Task: estimate the r2SCAN meta-GGA result for Ba$_{3}$GeAlSn$_{2}$ (Imm2, orthorhombic).
Answer: electronic density of states near the Fermi level (within about 0.2 eV) 0.465 states/eV per atom

Q: What does r²SCAN+D3(BJ) give for SbSe (Imm2, orthorhombic) (-4.5% (010) biaxial strain)?
A: The cell volume per atom is 27 Å3/atom.

Task: estimate the LAK result for Al$_{5}$NbTi$_{6}$ (P2/m, monoclinic).
Answer: electronic density of states near the Fermi level (within about 0.4 eV) 0.742 states/eV per atom

Task: estimate the DFT (PBEsol) result for NiRuMoW (Pmm2, orthorhombic) ([010] axis strained uniaxially by -0.8%).
Answer: calculated bandgap energy 0.0 eV

Task: estimate the DD-RSH-CAM result for C$_{4}$H$_{5}$NO$_{4}$Se (P-1, triclinic).
Answer: calculated bandgap energy 6.0 eV

Task: estimate the DFT-LDA result for K$_{3}$SeO$_{4}$F (I4/mcm, tetragonal).
Answer: formation energy per atom -1.9 eV/atom

Task: estimate the MACE-MPA-0 (machine-learned potential) result for CoIr$_{2}$Nb (Amm2, orthorhombic).
Answer: lowest zone-centre optic mode frequency (negative when imaginary) 94.60 cm⁻¹

Task: estimate the r2SCAN meta-GGA result for Ag$_{2}$Zn$_{5}$V (I4/mmm, tetragonal) (cell parameters taken from VAu$_{5}$Ag$_{2}$).
Answer: mean nearest-neighbor separation 2.776 Å and mean distance d$_{avg}$ of the 12 nearest atoms from the Zn site 2.887 Å

Task: estimate the HSE06 hybrid DFT result for CdBaAsF (P4/nmm, tetragonal) ([001] axis strained uniaxially by +0.75%).
Answer: electron effective mass 0.25 mₑ

Q: What does HSE06+D3 give for C$_{16}$H$_{11}$ISe (P1, triclinic)?
A: The calculated bandgap energy is 1.9 eV.

Q: What does rev-vdW-DF2 give for SbAs$_{3}$Se$_{6}$ (P2$_{1}$/m, monoclinic) ([100] axis strained uniaxially by +0.8%)?
A: The cell volume per atom is 25 Å3/atom.

Task: estimate the HSE06 hybrid DFT result for Al$_{2}$GaInN$_{4}$ (C2/m, monoclinic).
Answer: electron effective mass 0.33 mₑ

Q: What does r2SCAN meta-GGA give for Mo$_{4}$WNb$_{2}$ (Fmm2, orthorhombic) ([010] axis strained uniaxially by +3.6%)?
A: The electronic density of states near the Fermi level (within about 0.2 eV) is 0.529 states/eV per atom, the energy difference ΔE with respect to the unstrained lattice is 13.97 meV/atom and the uniaxial stress (tension positive) is 7.638 GPa.

Q: What does DFT (PBEsol) give for AgC$_{5}$N$_{6}$H$_{3}$ (P2$_{1}$/c, monoclinic) ([001] axis strained uniaxially by +1.2%) (remark: doubtful: the cell isn't fully relaxed)?
A: The calculated bandgap energy is 1.3 eV.

Q: What does PBEsol+DMFT give for NiRbCsH$_{4}$ (I-4m2, tetragonal)?
A: The largest persistent d-electron local moment in the paramagnet is 0.032 μ_B and the max. d-shell μ$_{inst}$ is 0.870 μ_B.

Task: estimate the DFT-LDA result for SnGe2SiSe8 (P-4).
Answer: median optical transition energy 4.230 eV